## Hg7GaSr8 in Fd-3m, large pair separation
r²SCAN results
shortest distance between the two Ga atoms: 6.855 Å

## Ga2W9Si16 in P1, middle one of the dopant pairs
PBE results
shortest distance between the two Ga atoms: 3.125 Å